With HSE06, we obtain for Ge1 Mn2 [P63/mmc, hexagonal] (remark: doubtful; without LO-TO splitting) an ω_max(Γ) of 222 1/cm.
Calculations on HfSnO4 [P-421m] with PBEsol (remark: without LO-TO splitting) yield an ω_max(Γ) of 762 1/cm.
Calculations on Cl3 K2 Tl1 [Immm, orthorhombic] with LDA (remark: without LO-TO splitting) yield an ω_max(Γ) of 164 1/cm.
Calculations on WO3 [Pbcn] (+1% uniaxial strain along [100], other dimensions held) with r2SCAN (remark: without LO-TO splitting) yield an ω_max(Γ) of 1079 1/cm.
With optB88-vdW, we obtain for orthorhombic WB (remark: without LO-TO splitting) an ω_max(Γ) of 622 1/cm.
Calculations on Al1 O3 Sc1 [Pm-3m, cubic] with PBEsol (remark: without LO-TO splitting) yield an ω_max(Γ) of 873 1/cm.
Calculations on Sc4AsSb3 [Cmmm] with r2SCAN (remark: without LO-TO splitting) yield an ω_max(Γ) of 266 1/cm.
With HSE06+D3, we obtain for Al1 Bi1 Se3 [R3m, rhombohedral] (remark: without LO-TO splitting) an ω_max(Γ) of 329 1/cm.